{"formula": "(110) Au1 Sc1 surface", "sg": "Pm-3m", "case": "14.2 Å film", "xc": "r2SCAN+SOC", "remark": "doubtful: it includes the strain energy of another functional's geometry", "specific surface energy [J/m2]": 1.23}
{"formula": "(11-20) Au2 Ga2 La1 Zn1 surface", "sg": "P-3m1", "case": "6.6 Å film", "xc": "r2SCAN", "specific surface energy [J/m2]": 1.05}
{"formula": "(0001) Ag7 Pd2 surface", "sg": "P-31m", "case": "13.9 Å film", "xc": "PET-OMat-S (machine-learned potential)", "specific surface energy [J/m2]": 0.75}
{"formula": "(100) Fr1 Li1 Po2 Zn1 surface", "sg": "I-4m2", "case": "9.1 Å film", "xc": "r2SCAN", "specific surface energy [J/m2]": 0.27}
{"formula": "(101) Ca3 Sr4 surface", "sg": "I4/mmm", "case": "9.1 Å film", "xc": "r2SCAN+SOC", "remark": "doubtful: it includes the strain energy of another functional's geometry", "specific surface energy [J/m2]": 0.44}
{"formula": "WAs2", "sg": "C2/m", "case": "(010) surface, 6.6 Å film", "xc": "PET-MAD-S 1.6 (machine-learned potential)", "specific surface energy [J/m2]": 1.56}
{"formula": "Ti3CN2", "sg": "P4/nmm", "case": "(100) surface, 4.5 Å film", "xc": "HSE12s", "remark": "doubtful: it includes the strain energy of another functional's geometry", "specific surface energy [J/m2]": 3.60}
{"formula": "(010) Co8 Fe2 Mn1 Ni1 surface", "sg": "Cmm2", "case": "5.2 Å film", "xc": "PBEsol", "specific surface energy [J/m2]": 3.07}
{"formula": "CdInSbS", "sg": "R3m", "case": "(11-20) surface, 11.0 Å film", "xc": "HSE06", "remark": "doubtful: it includes the strain energy of another functional's geometry", "specific surface energy [J/m2]": 0.29}
{"formula": "(10-10) Ag2 In1 O4 Sc1 surface", "sg": "P-3m1", "case": "14.0 Å film", "xc": "PBEsol", "specific surface energy [J/m2]": 0.75}
{"formula": "(010) monoclinic FeAsO4 surface", "sg": "P21/c", "case": "12.2 Å film", "xc": "PBEsol", "remark": "not the ground state", "specific surface energy [J/m2]": 0.55}
{"formula": "(110) Cd2 Sr1 surface", "sg": "Imma", "case": "6.4 Å film", "xc": "SOGGA", "specific surface energy [J/m2]": 0.83}
{"formula": "(001) Ag3 Au2 surface", "sg": "C2/m", "case": "9.1 Å film", "xc": "HSE06", "remark": "doubtful: it includes the strain energy of another functional's geometry", "specific surface energy [J/m2]": 0.98}
{"formula": "(11-20) Ag4 Al1 Cu3 surface", "sg": "R3m", "case": "7.0 Å film", "xc": "PBEsol", "specific surface energy [J/m2]": 1.22}
{"formula": "(001) Ga1 K1 Se2 surface", "sg": "C2/c", "case": "21.4 Å film", "xc": "SCAN+rVV10", "remark": "doubtful: it includes the strain energy of another functional's geometry", "specific surface energy [J/m2]": 0.40}
{"formula": "(010) Ag1 F2 surface", "sg": "Pbcn", "case": "5.3 Å film", "xc": "AM05", "remark": "doubtful: it includes the strain energy of another functional's geometry", "specific surface energy [J/m2]": 0.63}
{"formula": "(001) Bi1 Zr8 surface", "sg": "I4/mmm", "case": "4.2 Å film", "xc": "r2SCAN+SOC", "remark": "doubtful: it includes the strain energy of another functional's geometry", "specific surface energy [J/m2]": 1.41}
{"formula": "(110) Mg2 Ni2 Sc3 surface", "sg": "Cmmm", "case": "3.6 Å film", "xc": "r2SCAN", "specific surface energy [J/m2]": 1.38}
{"formula": "TaPt5", "sg": "C2/m", "case": "(100) surface, 12.6 Å film", "xc": "EAM (force field)", "specific surface energy [J/m2]": 2.09}
{"formula": "(010) La2 Mg4 Pd1 Pt1 surface", "sg": "Amm2", "case": "6.4 Å film", "xc": "HISS", "remark": "doubtful: it includes the strain energy of another functional's geometry", "specific surface energy [J/m2]": 1.00}
{"formula": "(110) Fe5 Ga1 V4 surface", "sg": "P4/mmm", "case": "4.0 Å film", "xc": "PBEsol", "remark": "doubtful", "specific surface energy [J/m2]": 2.47}
{"formula": "(010) Al4 Co1 Cu2 surface", "sg": "Cm", "case": "5.5 Å film", "xc": "HSE06", "remark": "doubtful: it includes the strain energy of another functional's geometry", "specific surface energy [J/m2]": 1.27}
{"formula": "CdHgZn2Te4", "sg": "Cm", "case": "(010) surface, 8.8 Å film", "xc": "PBEsol+D3(BJ)", "remark": "doubtful: it includes the strain energy of another functional's geometry", "specific surface energy [J/m2]": 0.46}
{"formula": "(110) F6 K1 Rb2 Rh1 surface", "sg": "Fm-3m", "case": "9.4 Å film", "xc": "SevenNet-l3i5+D3(BJ) (machine-learned potential)", "specific surface energy [J/m2]": 0.47}